Calculated properties

| Compound | System | Functional | Remark | r_min at 1 eV [Å] | r_min at 3 eV [Å] | r_min at 10 eV [Å] | r_min at 30 eV [Å] | r_min at 300 eV [Å] |
|---|---|---|---|---|---|---|---|---|
| isolated neutral Se–Hf diatomic system | lowest electronic state found, head-on collision, by centre-of-mass energy | scalar-relativistic CCSD(T) | not checked against measurements; lacks spin-orbit coupling, which matters here | 1.791 | 1.738 | 1.614 | 1.422 | 0.905 |